PBEsol predicts that the point defect As<sub>N</sub> (site 2 of 2) in Nb<sub>2</sub>CN (P-6m2, No. 187) (site fraction 1/12) has a substitution energy of 4.49 eV.

HSE06 predicts that the point defect S<sub>P</sub> (site 1 of 3) in ordered Ga<sub>0.4</sub>Al<sub>0.6</sub>P (I-4m2, No. 119) (site fraction 1/25) has a theoretical largest eigenvalue gap in the neighborhood of the Fermi level of 2.253 eV and a theoretical energy gap between occupied and unoccupied states of 0.000 eV.

BEEF-vdW predicts that NbPtSi (010) (Pnma, No. 62) (film 7.6 angstroms in thickness) (remark: doubtful: it includes the strain energy of another functional's geometry) has a surface energy γ of 2.39 J m-2.

r2SCAN+D3(BJ) predicts that Ca<sub>2</sub>RhF<sub>8</sub> (001) (C2/m, No. 12) (film 4.2 angstroms in thickness) has an EA of 7.79 eV.

r2SCAN gives Ti<sub>4</sub>Nb<sub>4</sub>Ir (110) (I4/mmm, No. 139) (film 13.6 angstroms in thickness) a D(E) averaged from about 0.2 eV below to about 0.2 eV above E<sub>F</sub> of 1.272 states/eV per atom.

mBEEF gives Ru<sub>2</sub>IrSi<sub>3</sub> (101) (P4/mmm, No. 123) (film 11.2 angstroms in thickness) an E<sub>vac</sub> − E<sub>F</sub> of 4.80 eV.

r2SCAN+D3(BJ)+SOC gives the (100) surface of Cu2GaAsSe4 (I-42m) (11.4 Å film) (remark: doubtful: it includes the strain energy of another functional's geometry) a surface energy γ of 0.68 J m-2.

DD-RSH-CAM predicts that the point defect P<sub>C</sub> in BaNCOI (Pnma, No. 62) (site fraction 1/8) has a theoretical energy gap between occupied and unoccupied states of 3.176 eV, a net magnetic moment of the simulation cell (spin only) of 1 μB and a maximum local spin moment of 0.256 μB.

PBEsol gives the (101) surface of Nb5Cr4Fe (P4/mmm) (9.0 Å film) (remark: doubtful) an E<sub>vac</sub> − E<sub>F</sub> of 3.79 eV.

r2SCAN+rVV10 gives the point defect Ni<sub>Ir</sub> (next to 10 Ir and 2 Mo) in MoIr<sub>7</sub> (Fm-3m, No. 225) (site fraction 1/28) a substitution energy of 0.49 eV.

PBEsol predicts that Sc<sub>7</sub>Co<sub>2</sub>Se<sub>2</sub> (Imm2, No. 44) has an E<sub>f</sub> of -0.81 eV per atom.

LDA+U gives a 2D sheet of NpOI (P4/nmm, No. 129) (number of layers: 3) a valence band maximum below the vacuum level of 4.75 eV.